AlCo2Si2 (P-3m1); r2SCAN; thermal expansion coefficient along the a axis at room temperature: 12.0 ppm/K; coefficient of linear thermal expansion (CLTE) parallel to b at room temperature: 12.0 ppm/K; αc(300 K): 3.8 ppm/K
RuSi2V5 (P-4m2); r2SCAN; intrinsic resistivity at 300 K: 50 μΩ-cm
Ba2H6Pt (Cmce); r2SCAN; wavenumber of the most intense infrared band: 856 cm-1; IR intensity of the most intense mode: 3205 km/mol; total IR intensity: 14827 km/mol; wavenumber of the highest-lying longitudinal polar phonon: 1729 cm-1
Be4Na10O17Si4 (P-43m); r2SCAN (remark: signs depend on the cell's orientation); electronic part of the linear electro-optic coefficient r41: 0.18 pm/V